[RPBE//rev-vdW-DF2] CH3CH(CH3)OH* → CH3C(CH3)OH* + H* on Ir(111) already carrying 7.8 × 10¹⁴ CO/cm², 1.03 nm² of surface per periodic cell (remark: the layer rearranges into a higher form than its reference, and a lower one may exist; the barrier may be too high, as the path starts above the reactants' lowest state; the barrier may be too low, as DFT didn't follow the whole path; the reactant is unbound in this method, so this means little): forward activation barrier from the adsorbed reactant = 0.80 eV